Simulation summary

crystal & symmetry & functional & DOS near E$_F$ (about ±0.4 eV) [states/eV per atom] \\
\hline
hexagonal CaNi$_2$Si & P6$_3$/mmc, no. 194 & PBEsol & 0.545 \\